Calculations on Al31Ge16BiS16 [P2] with r2SCANh yield a calculated band gap including spin-orbit coupling of 1.44 eV, a ρ of 3.20 g cm⁻³ and an E_hull (compound itself excluded from the hull) of 66 meV per atom.